First-principles data

* trigonal Pd2AgSn2 [P3m1, No. 156]: PET-OMat-S (machine-learned potential) Hill-averaged shear modulus GH 25.76 GPa, modulus of elasticity (Hill average) 70.95 GPa, elastic constant C11 134.9 GPa, elastic constant C12 86.34 GPa, elastic constant C13 70.26 GPa, elastic constant C33 143.5 GPa
* trigonal LiNi2Au9 [P-3m1, No. 164]: MACE-MPA-0 (machine-learned potential) Hill-averaged shear modulus GH 31.52 GPa, modulus of elasticity (Hill average) 87.19 GPa, elastic constant C11 177.4 GPa, elastic constant C12 104.6 GPa, elastic constant C13 94.78 GPa, elastic constant C33 176.3 GPa